Simulation summary

r2SCAN on HSE06 geometries run on wurtzite GaN (P63mc), Mn on Ga's site next to Sn on Ga's site, charge 0, spin 5/2, about C1 symmetry, nucleus: Ga with 4 N at 1.90 to 1.96 Å, 3.14 Å from the atom with the most spin finished: ⁶⁹Ga nuclear quadrupole coupling eQV_zz/h = -11.3 MHz, spin-up minus spin-down electron count in the atom's Voronoi cell = 0.012 electrons